Computed values

Q: What does PBEsol give for a neutral vacancy on the O sublattice (V_O) (site 4 of 4) in GdBiO3 (gadolinium bismuth oxide) [Cm, #8] (30-atom cell)?
A: The average nearest-neighbor outward relaxation at the defect site is 0.013 Å and the largest atomic shift in the host crystal is 0.339 Å.

Task: estimate the PBEsol result for a neutral In-on-Sb antisite in CoNiInSb [Pmma] (32-atom cell).
Answer: average nearest-neighbor outward relaxation at the defect site 0.076 Å and largest atomic shift in the host crystal 0.146 Å

Q: What does PBEsol give for a neutral Ga-on-Cr antisite defect (Ga_Cr) in intermetallic La2CrGa6 [Fm-3m, #225] (36-atom cell) (remark: not the ground state)?
A: The average nearest-neighbor outward relaxation at the defect site is 0.160 Å and the largest atomic shift in the host crystal is 0.160 Å.

Task: estimate the r2SCAN result for a neutral vacancy on the Hg sublattice (V_Hg) (site 2 of 2) in ordered Hg0.25Zn0.75S [R3m, #160] (48-atom cell).
Answer: average nearest-neighbor outward relaxation at the defect site -0.268 Å and largest atomic shift in the host crystal 0.295 Å

Q: What does r2SCAN give for a neutral Ag-on-Al antisite defect (Ag_Al) (site 2 of 3) in intermetallic YAg7Al5 [C2, #5] (26-atom cell)?
A: The average nearest-neighbor outward relaxation at the defect site is 0.038 Å and the largest atomic shift in the host crystal is 0.145 Å.

Task: estimate the r2SCAN result for a neutral Al-on-Ti antisite defect (Al_Ti) (site 4 of 5) in intermetallic Ti5Cu3Al2 [P3m1, #156] (40-atom cell).
Answer: average nearest-neighbor outward relaxation at the defect site -0.015 Å and largest atomic shift in the host crystal 0.059 Å

Task: estimate the r2SCAN result for a neutral vacancy on the La sublattice (V_La) (14-fold site) in intermetallic La5Ag2In [I4/mcm, #140] (32-atom cell).
Answer: average nearest-neighbor outward relaxation at the defect site -0.052 Å and largest atomic shift in the host crystal 0.200 Å

Q: What does r2SCAN give for a neutral vacancy on the Se sublattice (V_Se) (site 1 of 2) in Cr4BiSe8 (chromium bismuth selenide) [R-3m, #166] (26-atom cell)?
A: The average nearest-neighbor outward relaxation at the defect site is 0.210 Å and the largest atomic shift in the host crystal is 0.210 Å.